Computed values

the gas-phase dissociation SiFClI⁻ → SiFI⁻ + Cl
functional: ωB97M-V//ωB97X-D3(BJ)
remark: not checked against measurements
energy of dissociation at 0 K: 4.75 eV

NCCC⁺ formation from gaseous HC3N⁺ by neutral loss of H, parent molecule: cyanoacetylene
functional: ωB97M-V//ωB97X-D3(BJ)
remark: not checked against measurements
energy of dissociation at 0 K: 6.11 eV

gas-phase dissociation MoO2Cl2(OMe2)⁻ (in loosely held pieces) → MoOCl2(OMe2)⁻ (as loosely held pieces) + O
functional: ωB97M-V//ωB97X-D3(BJ)
remark: not checked against measurements
energy of dissociation at 0 K: 6.37 eV

gas-phase dissociation ZnH(tBu)⁺ → Zn(tBu) + H⁺
functional: ωB97M-V//ωB97X-D3(BJ)
remark: not checked against measurements
energy of dissociation at 0 K: 8.69 eV

the gas-phase dissociation AlCl(NH2)2⁻ → AlCl(NH2) + NH2⁻
functional: ωB97M-V//ωB97X-D3(BJ)
remark: not checked against measurements; the ion is at best metastable
energy of dissociation at 0 K: 3.87 eV

the gas-phase dissociation Zn(iPr)⁻ → Zn + iPr⁻
functional: ωB97M-V//ωB97X-D3(BJ)
remark: not checked against measurements
energy of dissociation at 0 K: 1.36 eV

gas-phase dissociation HfI(NMe2)⁻ → Hf(NMe2) + I⁻
functional: ωB97M-V//ωB97X-D3(BJ)
remark: not checked against measurements
energy of dissociation at 0 K: 1.42 eV

unimolecular gas-phase decomposition of the rearranged CoOI monocation to CoO + I⁺
functional: ωB97M-V//ωB97X-D3(BJ)
remark: not checked against measurements; includes a large, rough spin-orbit shift; unsure, as CCSD(T) disagrees
energy of dissociation at 0 K: 3.73 eV

the gas-phase dissociation TaCl4(NC4H8)⁺ → TaCl3(NC4H8)⁺ + Cl, ligand: pyrrolidino
functional: ωB97M-V//ωB97X-D3(BJ)
remark: not checked against measurements
energy of dissociation at 0 K: 1.82 eV

the gas-phase dissociation MoCp2F2⁻ (rearranged) → MoCpF2⁻ + Cp
functional: ωB97M-V//ωB97X-D3(BJ)
remark: not checked against measurements
energy of dissociation at 0 K: 2.31 eV

gas-phase dissociation SnMe2Et⁺ → SnMeEt + CH3⁺
functional: ωB97M-V//ωB97X-D3(BJ)
remark: not checked against measurements
energy of dissociation at 0 K: 5.18 eV

GeH(NH2)⁺ formation from gaseous GeH2(NH2)⁺ by neutral loss of H
functional: ωB97M-V//ωB97X-D3(BJ)
remark: not checked against measurements
energy of dissociation at 0 K: 3.53 eV

the gas-phase dissociation La(OH)3⁻ → La(OH)2⁻ + OH
functional: ωB97M-V//ωB97X-D3(BJ)
remark: not checked against measurements
energy of dissociation at 0 K: 4.86 eV

gas-phase dissociation MoCl3(NCMe)2⁺ → MoCl3(NCMe)⁺ + MeCN, NCMe: acetonitrile
functional: ωB97M-V//ωB97X-D3(BJ)
remark: not checked against measurements
energy of dissociation at 0 K: 2.00 eV

the gas-phase dissociation MoMeCl4⁻ → MoCl4 + CH3⁻
functional: ωB97M-V//ωB97X-D3(BJ)
remark: not checked against measurements
energy of dissociation at 0 K: 4.74 eV

gas-phase dissociation TiH2F⁺ (rearranged) → TiH2⁺ (rearranged) + F
functional: ωB97M-V//ωB97X-D3(BJ)
remark: not checked against measurements; unsure, as CCSD(T) disagrees
energy of dissociation at 0 K: 5.66 eV